Simulation summary

## ScNiRhGe3 (space group I4/mmm)
DFT (r2SCAN) results
mean Bader charge (Sc): 1.64 e
mean Bader charge (Ni): -0.64 e
mean Bader charge (Rh): -0.71 e
mean Bader charge (Ge): -0.10 e

## K3La2PaSe6 (space group C2/m)
r²SCAN+rVV10 results
mean Bader basin volume (K): 21.5 Å³
mean Bader basin volume (La): 22.7 Å³
mean Bader basin volume (Pa): 22.8 Å³
mean Bader basin volume (Se): 39.9 Å³

## V3MoMn4 (space group Pmmm)
DFT (r2SCAN) results
colour CIELAB (L*): 75
colour CIELAB (a*): 1
colour CIELAB (b*): -3
colour CIELAB (C*): 3

## Na6ZnGe2 (space group C2/m)
DFT (r2SCAN) results
volume: 24.7 Å³ per atom